wurtzite Al0.83Sc0.17N with Lu on 2.08% of the cation sites, stress-free, one quasi-random Al39Sc8LuN48 cell, single domain by DFT-HSE06 (remark: the same calculation in r2SCAN+rVV10 missed its lab check) -> piezoelectric strain coefficient d33 10.9 pm/V, piezoelectric strain coefficient d31 -4.2 pm/V, piezoelectric strain coefficient d15 -2.8 pm/V, effective piezoelectric coefficient d33,f of a clamped film along c 7.09 pm/V
charge-compensated Gd/Sc co-doped polar orthorhombic HfO2 (Pca2_1) with Gd on 6.25% and Sc on 6.25% of cation sites and vacancies on 3.12% of O sites, zero external stress, one Hf28Gd2Sc2O62 SQS supercell, one domain, index 1 for the long axis and 3 for the polar axis, pointing along P relative to fluorite by r2SCAN+rVV10 (remark: not checked against measurements) -> piezoelectric strain coefficient d33 -1.9 pm/V, piezoelectric strain coefficient d31 -1.1 pm/V, piezoelectric strain coefficient d32 -2.3 pm/V, piezoelectric strain coefficient d15 -0.9 pm/V, piezoelectric strain coefficient d24 7.1 pm/V, effective piezoelectric coefficient d33,f of a clamped film along c -3.00 pm/V
polar orthorhombic (Pca21) ZrO2 with La on 6.25% of the cation sites and W on 3.12% of the cation sites, zero external stress, one Zr29La2WO64 SQS supercell, one domain, index 1 for the long axis and 3 for the polar axis, pointing along P relative to fluorite by DFT-HSE06 (remark: not checked against measurements) -> piezoelectric strain coefficient d33 -1.6 pm/V, piezoelectric strain coefficient d31 -7.8 pm/V, piezoelectric strain coefficient d32 -2.5 pm/V, piezoelectric strain coefficient d15 -6.8 pm/V, piezoelectric strain coefficient d24 7.6 pm/V, effective piezoelectric coefficient d33,f of a clamped film along c -4.17 pm/V
wurtzite GaN with Zn on 4.17% of the cation sites and Hf on 4.17% of the cation sites, stress-free, one quasi-random Ga44Zn2Hf2N48 cell, single domain by r2SCAN+rVV10 (remark: this method missed its lab check) -> piezoelectric strain coefficient d33 3.3 pm/V, piezoelectric strain coefficient d31 -1.6 pm/V, piezoelectric strain coefficient d15 -3.3 pm/V, effective piezoelectric coefficient d33,f of a clamped film along c 2.38 pm/V
polar orthorhombic (Pca21) Hf0.5Zr0.5O2 with Y on 12.5% of the cation sites and compensating vacancies on 3.12% of the O sites, stress-free, one quasi-random Hf14Zr14Y4O62 cell, single domain, axis 1 the long one and 3 along the polarization as counted from fluorite by DFT-r2SCAN (remark: not checked against measurements; functionals disagree widely) -> piezoelectric strain coefficient d33 -0.5 pm/V, effective piezoelectric coefficient d33,f of a clamped film along c -1.22 pm/V
polar orthorhombic (Pca21) HfO2 with La on 18.8% of the cation sites and compensating vacancies on 4.69% of the O sites, zero external stress, one Hf26La6O61 SQS supercell, one domain, index 1 for the long axis and 3 for the polar axis, pointing along P relative to fluorite by DFT-HSE06 (remark: not checked against measurements; the polar phase is strongly distorted) -> piezoelectric strain coefficient d33 -1.3 pm/V, piezoelectric strain coefficient d31 -2.8 pm/V, piezoelectric strain coefficient d32 -0.9 pm/V, piezoelectric strain coefficient d15 -0.2 pm/V, piezoelectric strain coefficient d24 3.9 pm/V, effective piezoelectric coefficient d33,f of a clamped film along c -2.44 pm/V
wurtzite AlN with Lu on 50% of the cation sites, stress-free, one quasi-random Al24Lu24N48 cell, single domain by DFT-r2SCAN (remark: the same calculation in r2SCAN+rVV10 missed its lab check) -> piezoelectric strain coefficient d33 37.2 pm/V, piezoelectric strain coefficient d31 -15.1 pm/V, piezoelectric strain coefficient d15 -1.5 pm/V, effective piezoelectric coefficient d33,f of a clamped film along c 15.26 pm/V
wz-BeO with a cation-site Mg concentration of 41.7%, 0 GPa, Be28Mg20O48 quasirandom supercell, single configuration, one polar domain by DFT-r2SCAN (remark: not checked against measurements; uncertain, as one strain is very soft) -> piezoelectric strain coefficient d33 17.3 pm/V, piezoelectric strain coefficient d31 -8.1 pm/V, piezoelectric strain coefficient d15 -0.5 pm/V
wurtzite GaN co-doped with Sr (8.33% of cation sites) and Si (8.33% of cation sites), 0 GPa, Ga40Sr4Si4N48 quasirandom supercell, single configuration, one polar domain by r2SCAN+rVV10 (remark: this method missed its lab check) -> piezoelectric strain coefficient d33 4.3 pm/V, piezoelectric strain coefficient d31 -1.8 pm/V, piezoelectric strain coefficient d15 -4.4 pm/V, effective piezoelectric coefficient d33,f of a clamped film along c 3.13 pm/V
wz-ZnO with a cation-site Ca concentration of 41.7%, 0 GPa, Zn28Ca20O48 quasirandom supercell, single configuration, one polar domain by DFT-r2SCAN (remark: the same calculation in r2SCAN+rVV10 missed its lab check; uncertain, as one strain is very soft) -> piezoelectric strain coefficient d33 111.4 pm/V, piezoelectric strain coefficient d31 -42.6 pm/V, piezoelectric strain coefficient d15 -8.6 pm/V
wurtzite AlN co-doped with Zn (4.17% of cation sites) and Ge (4.17% of cation sites), 0 GPa, Al44Zn2Ge2N48 quasirandom supercell, single configuration, one polar domain by r2SCAN+rVV10 (remark: this method missed its lab check) -> piezoelectric strain coefficient d33 4.8 pm/V, piezoelectric strain coefficient d31 -2.0 pm/V, piezoelectric strain coefficient d15 -2.7 pm/V, effective piezoelectric coefficient d33,f of a clamped film along c 3.73 pm/V
Hf0.5Zr0.5O2 doped with 12.5% V (cation-site basis) in the polar orthorhombic Pca2_1 phase, with 3.12% cation vacancies (cation-site basis) as charge compensation, zero external stress, one Zr14Hf13V4O64 SQS supercell, one domain, index 1 for the long axis and 3 for the polar axis, pointing along P relative to fluorite by DFT-PBEsol (remark: not checked against measurements; uncertain, as one strain is very soft) -> piezoelectric strain coefficient d33 0.3 pm/V, piezoelectric strain coefficient d31 -109.6 pm/V, piezoelectric strain coefficient d32 -3.4 pm/V, piezoelectric strain coefficient d15 -118.6 pm/V, piezoelectric strain coefficient d24 12.1 pm/V
wurtzite AlN with Sc on 33.3% of the cation sites, with the dopants filling whole columns along c, stress-free, Al32Sc16N48 cell, single domain by DFT-r2SCAN -> piezoelectric strain coefficient d33 17.1 pm/V, piezoelectric strain coefficient d31 -6.3 pm/V, piezoelectric strain coefficient d15 -2.4 pm/V, effective piezoelectric coefficient d33,f of a clamped film along c 10.04 pm/V
wurtzite AlN with Mg on 8.33% of the cation sites and V on 4.17% of the cation sites, stress-free, one quasi-random Al42Mg4V2N48 cell, single domain by DFT-r2SCAN (remark: the same calculation in r2SCAN+rVV10 missed its lab check) -> piezoelectric strain coefficient d33 6.0 pm/V, piezoelectric strain coefficient d31 -2.4 pm/V, piezoelectric strain coefficient d15 -2.3 pm/V, effective piezoelectric coefficient d33,f of a clamped film along c 4.46 pm/V
charge-compensated La/Ce co-doped polar orthorhombic ZrO2 (Pca2_1) with La on 6.25% and Ce on 3.12% of cation sites and vacancies on 1.56% of O sites, zero external stress, one Zr29La2CeO63 SQS supercell, one domain, index 1 for the long axis and 3 for the polar axis, pointing along P relative to fluorite by DFT (LDA) (remark: not checked against measurements) -> piezoelectric strain coefficient d33 -4.1 pm/V, piezoelectric strain coefficient d31 1.6 pm/V, piezoelectric strain coefficient d32 -3.5 pm/V, piezoelectric strain coefficient d15 -0.7 pm/V, piezoelectric strain coefficient d24 10.7 pm/V, effective piezoelectric coefficient d33,f of a clamped film along c -4.79 pm/V
polar orthorhombic (Pca21) HfO2 with Y on 6.25% of the cation sites and Nb on 6.25% of the cation sites, stress-free, one quasi-random Hf28Y2Nb2O64 cell, single domain, axis 1 the long one and 3 along the polarization as counted from fluorite by DFT-r2SCAN (remark: not checked against measurements) -> piezoelectric strain coefficient d33 -1.6 pm/V, piezoelectric strain coefficient d31 -4.5 pm/V, piezoelectric strain coefficient d32 -1.8 pm/V, piezoelectric strain coefficient d15 -3.5 pm/V, piezoelectric strain coefficient d24 7.4 pm/V, effective piezoelectric coefficient d33,f of a clamped film along c -3.41 pm/V
polar orthorhombic (Pca21) Hf0.5Zr0.5O2 with V on 12.5% of the cation sites and N on 6.25% of the anion sites, zero external stress, one Hf14Zr14V4O60N4 SQS supercell, one domain, index 1 for the long axis and 3 for the polar axis, pointing along P relative to fluorite by DFT-PBEsol (remark: not checked against measurements; uncertain, as one strain is very soft) -> piezoelectric strain coefficient d33 -2.6 pm/V, piezoelectric strain coefficient d31 -11.7 pm/V, piezoelectric strain coefficient d32 -2.3 pm/V, piezoelectric strain coefficient d15 -14.4 pm/V, piezoelectric strain coefficient d24 7.8 pm/V
wz-GaN with a cation-site B concentration of 6.25%, 0 GPa, Ga45B3N48 quasirandom supercell, single configuration, one polar domain by r2SCAN+rVV10 (remark: this method missed its lab check) -> piezoelectric strain coefficient d33 2.2 pm/V, piezoelectric strain coefficient d31 -1.2 pm/V, piezoelectric strain coefficient d15 -2.6 pm/V, effective piezoelectric coefficient d33,f of a clamped film along c 1.65 pm/V
wurtzite Al0.67Sc0.33N with Ca on 4.17% of the cation sites and Si on 4.17% of the cation sites, stress-free, one quasi-random Al28Sc16Si2Ca2N48 cell, single domain by r2SCAN+rVV10 (remark: this method missed its lab check) -> piezoelectric strain coefficient d33 21.9 pm/V, piezoelectric strain coefficient d31 -8.2 pm/V, piezoelectric strain coefficient d15 -3.1 pm/V, effective piezoelectric coefficient d33,f of a clamped film along c 11.46 pm/V
polar orthorhombic (Pca21) Hf0.5Zr0.5O2 with Y on 12.5% of the cation sites and W on 6.25% of the cation sites, zero external stress, one Hf13Zr13Y4W2O64 SQS supercell, one domain, index 1 for the long axis and 3 for the polar axis, pointing along P relative to fluorite by DFT-r2SCAN (remark: not checked against measurements) -> piezoelectric strain coefficient d33 -2.6 pm/V, piezoelectric strain coefficient d31 -7.0 pm/V, piezoelectric strain coefficient d32 -1.8 pm/V, piezoelectric strain coefficient d15 -5.7 pm/V, piezoelectric strain coefficient d24 6.7 pm/V, effective piezoelectric coefficient d33,f of a clamped film along c -4.85 pm/V
wurtzite GaN with Nd on 4.17% of the cation sites, stress-free, one quasi-random Ga46Nd2N48 cell, single domain by DFT-HSE06 (remark: the same calculation in r2SCAN+rVV10 missed its lab check) -> piezoelectric strain coefficient d33 3.2 pm/V, piezoelectric strain coefficient d31 -1.6 pm/V, piezoelectric strain coefficient d15 -3.5 pm/V, effective piezoelectric coefficient d33,f of a clamped film along c 2.29 pm/V
wurtzite Al0.67Sc0.33N co-doped with Zn (2.08% of cation sites) and Si (2.08% of cation sites), 0 GPa, Al30Sc16SiZnN48 quasirandom supercell, single configuration, one polar domain by DFT (LDA) (remark: the same calculation in r2SCAN+rVV10 missed its lab check) -> piezoelectric strain coefficient d33 32.2 pm/V, piezoelectric strain coefficient d31 -11.5 pm/V, piezoelectric strain coefficient d15 -2.7 pm/V, effective piezoelectric coefficient d33,f of a clamped film along c 15.17 pm/V
wurtzite GaN with substitutional Be on 18.8% of cations, charge-compensated by N vacancies on 6.25% of the N sublattice, 0 GPa, Ga39Be9N45 quasirandom supercell, single configuration, one polar domain by DFT-HSE06 (remark: the same calculation in r2SCAN+rVV10 missed its lab check) -> piezoelectric strain coefficient d33 3.0 pm/V, piezoelectric strain coefficient d31 -1.6 pm/V, piezoelectric strain coefficient d15 -2.8 pm/V, effective piezoelectric coefficient d33,f of a clamped film along c 2.17 pm/V
wz-AlN with a cation-site Lu concentration of 41.7%, 0 GPa, Al28Lu20N48 quasirandom supercell, single configuration, one polar domain by DFT-HSE06 (remark: the same calculation in r2SCAN+rVV10 missed its lab check) -> piezoelectric strain coefficient d33 24.8 pm/V, piezoelectric strain coefficient d31 -9.9 pm/V, piezoelectric strain coefficient d15 -3.3 pm/V, effective piezoelectric coefficient d33,f of a clamped film along c 11.84 pm/V